Ca6N2Te3 (11-20) surface (R-3c) / r2SCAN+rVV10 / ionization energy 4.40 eV
γ-brass Au5Cd8 / r2SCAN meta-GGA / bulk elastic modulus 95 GPa